DFT results

1. (100)-oriented In₂Te surface (space group No. 63), 6.5 Å film: r2SCAN meta-GGA electronic DOS in a window of about ±0.2 eV centered on the Fermi energy 0.326 states/eV per atom
2. (101̄0)-oriented CaHgSn surface (space group No. 186), 12.5 Å film: r2SCAN meta-GGA electronic DOS in a window of about ±0.2 eV centered on the Fermi energy 0.384 states/eV per atom
3. (100)-oriented LaScTiIr₂ surface (space group No. 119), 6.4 Å film: HSE06 hybrid DFT electronic DOS in a window of about ±0.2 eV centered on the Fermi energy 0.491 states/eV per atom
4. (101̄0)-oriented Hf₆GaBi₂ surface (space group No. 189), 19.7 Å film: GGA-PBEsol electronic DOS in a window of about ±0.2 eV centered on the Fermi energy 0.733 states/eV per atom
5. (100)-oriented CrRh₃ surface (space group No. 139), 5.6 Å film: r2SCAN meta-GGA (remark: doubtful) electronic DOS in a window of about ±0.2 eV centered on the Fermi energy 1.132 states/eV per atom, spin polarisation in the vicinity of the Fermi level 32.58 %, largest on-site spin moment 3.468 μB
6. (110)-oriented Mg₅In₄Al surface (space group No. 123), 6.8 Å film: MS-PBEl electronic DOS in a window of about ±0.2 eV centered on the Fermi energy 0.482 states/eV per atom
7. (010)-oriented La₅NiTe₂ surface (space group No. 55), 6.3 Å film: HSEsol electronic DOS in a window of about ±0.2 eV centered on the Fermi energy 0.949 states/eV per atom
8. Rh₂In₂Sn, (101̄0) surface slab, about 8 Å thick (on the ordered crystal's own axes), with Al for the outermost In: HSEsol+SOC (remark: doubtful) electronic DOS in a window of about ±0.2 eV centered on the Fermi energy 0.363 states/eV per atom
9. Sc₂CuGe₂ (space group No. 12): GGA-PBEsol electronic DOS in a window of about ±0.2 eV centered on the Fermi energy 0.617 states/eV per atom, VRH shear modulus G 65.71 GPa, Young's modulus (Voigt–Reuss–Hill average) 163.9 GPa, Voigt-Reuss-Hill Poisson ratio ν_VRH 0.247, longitudinal wave velocity of the polycrystalline aggregate 5.784 km s⁻¹, speed of sound (shear waves, polycrystal) 3.353 km s⁻¹
10. Sc₅GeTe₄ (space group No. 87): GGA-PBEsol electronic DOS in a window of about ±0.2 eV centered on the Fermi energy 0.617 states/eV per atom, VRH shear modulus G 37.51 GPa, Young's modulus (Voigt–Reuss–Hill average) 95.47 GPa, C11 138.2 GPa, C12 41.36 GPa, C13 23.22 GPa
11. MgZn₂Al₂ (space group No. 139): HSEsol electronic DOS in a window of about ±0.2 eV centered on the Fermi energy 0.226 states/eV per atom
12. Nb₅Al₃, (101) surface slab, about 11 Å thick, with Ta for the outermost Nb: SCAN+rVV10 electronic DOS in a window of about ±0.2 eV centered on the Fermi energy 0.824 states/eV per atom
13. (101̄0)-oriented Nb₂PtAl₃ surface (space group No. 194), 13.5 Å film: r2SCAN+SOC electronic DOS in a window of about ±0.2 eV centered on the Fermi energy 0.467 states/eV per atom
14. (110)-oriented Mn₂Ga₃ surface (space group No. 83), 8.5 Å film: r2SCAN meta-GGA (remark: doubtful) electronic DOS in a window of about ±0.2 eV centered on the Fermi energy 0.473 states/eV per atom, spin polarisation in the vicinity of the Fermi level -18.21 %
15. La3RhNi2Sn3 (space group P-62m), (10-10) surface, 6.4 Å film: GGA-PBEsol electronic DOS in a window of about ±0.2 eV centered on the Fermi energy 0.913 states/eV per atom
16. La4In2O (space group I4/mmm): GGA-PBEsol electronic DOS in a window of about ±0.2 eV centered on the Fermi energy 0.871 states/eV per atom, VRH shear modulus G 17.58 GPa, Young's modulus (Voigt–Reuss–Hill average) 47.82 GPa, C11 108.9 GPa, C12 38.44 GPa, C13 40.66 GPa
17. CoNiCuAl (space group F-43m): r2SCAN meta-GGA electronic DOS in a window of about ±0.2 eV centered on the Fermi energy 0.652 states/eV per atom, ⟨v_F⟩ 3.003 10⁵ m/s
18. (101̄0)-oriented Zr₆CO₂ surface (space group No. 162), 19.5 Å film: DFT-LDA electronic DOS in a window of about ±0.2 eV centered on the Fermi energy 0.869 states/eV per atom
19. Ni8Ga2Sb (space group C2/m), (001) surface, 5.5 Å film: GGA-PBEsol electronic DOS in a window of about ±0.2 eV centered on the Fermi energy 1.094 states/eV per atom
20. (110)-oriented Sc₃Ni₂Ga surface (space group No. 123), 6.7 Å film: HSE06 hybrid DFT electronic DOS in a window of about ±0.2 eV centered on the Fermi energy 0.497 states/eV per atom
21. RhIr2Te6 (space group C2/m), (110) surface, 7.9 Å film: TASK electronic DOS in a window of about ±0.2 eV centered on the Fermi energy 0.552 states/eV per atom
22. Ta₄Mo₃ (space group No. 160): r2SCAN meta-GGA electronic DOS in a window of about ±0.2 eV centered on the Fermi energy 0.803 states/eV per atom
23. (101)-oriented Rh₄Pt₅Zn surface (space group No. 123), 5.4 Å film: GGA-PBEsol electronic DOS in a window of about ±0.2 eV centered on the Fermi energy 1.659 states/eV per atom
24. BaPt2GeBi (space group P21/m), (100) surface, 4.8 Å film: r2SCAN+SOC (remark: doubtful) electronic DOS in a window of about ±0.2 eV centered on the Fermi energy 0.610 states/eV per atom